First-principles data

compound; symmetry; system; method; electron band mass [m₀]
FrAgSnCl₂F₄; C2, No. 5; -0.8% (001) biaxial strain; DFT-PBEsol; 0.62
SrAuO2; C2/m; -1.5% uniaxial strain along [010], other dimensions held; DFT-r2SCAN; 0.52
Mg₄CdBeS₆; P2/m, No. 10; -; DFT-HSE06; 0.31
PbCdSnSe₃; P3m1, No. 156; -; DFT-HSE06; 0.22
LuMoN₃; Ama2, No. 40; -; DFT-PBEsol; 1.00
CaTiPb₂O₆; F4̄3m, No. 216; -; DFT-PBEsol; 0.37
C₆H₄ClNO; P2₁, No. 4; at a pressure of 0.5 GPa; mTASK; 5.49
ZnCdTe₂; R3m, No. 160; -; DFT (LDA); 0.07